Q: What does DFT-r2SCAN give for V3SnO8 (space group Immm)?
A: The average bond length from V to its 6 closest atoms is 1.938 Å.